Computed values

Formula	Case	Theory	Remark	Result
vapor-phase conversion of MoOCl4 and Al(C2H5)3 into MoO(C2H5)Cl3 and Al(C2H5)2Cl by exchange of ligands	-	ωB97X-D3(BJ)	-	entropy change of the reaction at 298 K and 1 bar 5.4 J/(mol K); ΔZPE of reaction 5.5 kJ/mol
a-InGaZnO (In:Ga:Zn = 1:1:4)	Zn atom (bonded to 4 O; 2.53 Å from the defect) at an O vacancy holding one H (charge +1; as H on metal; the missing O was bonded to 1 In and 3 Zn; nearest metals Zn at 1.7 Å, Zn at 1.9 Å, In at 2.2 Å, Zn at 2.5 Å and Ga at 3.6 Å)	DFT-r2SCAN	such values missed their lab check; a learned potential made the glass	nuclear quadrupole coupling constant C_Q of ⁶⁷Zn 26.3 MHz; EFG asymmetry parameter η 0.30
gaseous Zn(acac)2	name: bis(acetylacetonato)zinc	ωB97M-V//ωB97X-D3(BJ)	not checked against measurements	ionization energy without geometry relaxation 8.43 eV; first adiabatic ionization energy 7.94 eV; electron affinity (adiabatic) 0.02 eV; anion vertical detachment energy 0.37 eV
otherwise chlorine-terminated Si(001)-2×1 surface	reaction SnH4(g) → SnH3* + H* (dissociative adsorption) at the two atoms of one dimer (bare Si and bare Si), periodic cell with a 2.36 nm² cross section	r2SCAN+rVV10	not checked against measurements	pre-reaction adsorption energy (negative = energetically favorable) -0.91 eV; E(product) − E(separated reactants) -2.76 eV
Si–C bond cleavage in the SiC or SiCO cluster model Si(OH)3-CH2SiH3 by HF in aqueous solution	explicit solvation by 4 extra waters, 1 molar etchant, dissociative channel	LC-ωPBE-D3(BJ)/SMD//B3LYP-D4	this method missed its lab check	complexation free energy at 25 °C (reactant complex minus separated reactants) 19.9 kJ/mol; Gibbs energy of the first transition state relative to the separated reactants (Si-C breaks and 2 H transfers, 25 °C) 160.2 kJ/mol; relative Gibbs free energy of the intermediate at 25 °C (bond broken and not replaced, separated reactants = 0) 128.0 kJ/mol; G(TS2) − G(separated reactants) at 25 °C (TS2: Si–F formation + 2 H transfers) 154.0 kJ/mol; relative Gibbs energy of the post-reaction complex (25 °C, separated reactants as zero) -70.9 kJ/mol
Ir_5 cluster on α-cristobalite SiO2(101) functionalized with Cl at 4.9 per nm²	lowest-energy isomer identified, without surface reaction	DFT-PBEsol	the same calculation in r2SCAN+rVV10 missed its lab check; may include a change of the surface itself; rests on an intact structure that is metastable against reacting with the surface	energy gain per atom on clustering of isolated adatoms (positive if clustering is favourable) 2.62 eV; ΔE for detaching one adatom to infinite separation on the surface 4.43 eV; E_f/atom, referenced to the bulk metal 3.45 eV; per-atom atomization energy of the supported cluster, to free atoms and the bare surface 4.92 eV
bare monoclinic HfO2(-111)	surface Hf atom (bonded to 6 O, and to O of the adsorbate; 1.4 Å below the adsorbate-free surface's top heavy atom; one of 2 alike) beside reacted acetic acid (split into C2H3O2 (on Hf) and H (on O)), coverage 0.76 per nm²	HSE06 ΔSCF on r2SCAN+rVV10 geometries	its lab check passed, but had no case like this; other products may be lower; less sure for a transition metal in a compound	Hf 4f7/2 chemical shift referenced to the substrate's own Hf 4f7/2 line 0.01 eV
amorphous TiO2 with 4.1 OH per 100 Å² of surface	reaction O-H* + Ru(dmbd)(CO)3 → O-Ru(CO)3(dmbd·H)* (Ru(dmbd)(CO)3 = tricarbonyl(2,3-dimethylbutadiene)ruthenium), lateral cell area: 1.46 nm²	ωB97M-V//r2SCAN+rVV10	not checked against measurements; one patch of a glass that a learned potential made	reaction energy from the separated reactants to the adsorbed products -0.80 eV
intermediate of the gas-phase ligand exchange Rh(C2H4)2(acac) + AlH3 → RhH(C2H4)2 + AlH2(acac)	singlet, with both the old and the new bonds; acac: acetylacetonate	PW6B95-D3(BJ)//ωB97X-D3(BJ)	not checked against measurements	relative enthalpy at 298 K (vs. separated reactants) -154.1 kJ/mol
amorphous Si3N4 with 4.3 NH2 and 4.3 NH per nm², carrying the product of N-H* + Ru(C6H6)(chd) → N-Ru(C6H6)(chd·H)*	reaction Ru(C6H6)(chd·H)* + H2 → Ru(chd·H)(H2)* + C6H6 (with the co-reactant's H-H bond parted), cell footprint 1.16 nm², gas pressure set to 10 Pa	transition-state theory on r2SCAN+rVV10	not checked against measurements; a lower path may exist; its edge-sharing tetrahedra may be unusually reactive; one patch of a glass that a learned potential made; the precursor's own reaction is doubtful; the slab has a lower form	log10 of the net turnover frequency in s⁻¹ at 150 °C, neglecting competing reactions -1.3; log10 of the net turnover frequency in s⁻¹ at 250 °C, neglecting competing reactions -0.4; log10 of the net turnover frequency in s⁻¹ at 350 °C, neglecting competing reactions 0.2; log10 of the net turnover frequency in s⁻¹ at 450 °C, neglecting competing reactions 0.6
w-AlN	substitutional iridium on the aluminum site (Ir_Al)	DFT-r2SCAN	the spin is unsure	number of unpaired spins in charge state +2 0.0; number of unpaired spins in charge state +1 1; number of unpaired spins in charge state 0 2; number of unpaired spins in charge state -1 3; number of unpaired spins in charge state -2 2; number of unpaired spins in charge state -3 1
CO2 adsorbed on a free monolayer of MoS2	coverage 0.72 per nm², intact	r2SCAN+rVV10	-	minimum non-bonding separation of adsorbate C from surface S 3.42 Å; largest change in C-O bond length on adsorption 0.001 Å
isolated neutral Y–Ru diatomic system	spin-polarized (unrestricted), lowest state found	scalar-relativistic r2SCAN	-	net number of unpaired electrons at 0.8 Å 1; net number of unpaired electrons at 0.9 Å 1; net number of unpaired electrons at 1 Å 1; net number of unpaired electrons at 1.1 Å 1; net number of unpaired electrons at 1.2 Å 1; net number of unpaired electrons at 1.3 Å 1
e + MoCl2(NH2) → NH2 + MoCl2+ + 2e (dissociative ionization, gas phase)	-	ωB97M-V//ωB97X-D3(BJ)	not checked against measurements	thermochemical threshold Eth(0 K) 12.32 eV
gaseous YCl2(NHMe)	name: dichloro(methylamido)yttrium	CCSD(T)//ωB97X-D3(BJ)	not checked against measurements	ionization energy without geometry relaxation 9.17 eV; first adiabatic ionization energy 8.43 eV; E(neutral) − E(anion) with both at the neutral equilibrium geometry 0.85 eV; electron affinity (adiabatic) 1.06 eV; anion vertical detachment energy 1.23 eV
uncovered (110) face of molybdenum	C atom (bonded to 2 H and 2 C; one of 2 alike) of intact adsorbed BuOH, areal coverage of 0.89 per square nanometer	r2SCAN+rVV10	-	C–H bond length 1.10 Å; d(C–C) 1.52 Å; height h above the top non-H atom of the adsorbate-free slab 3.7 Å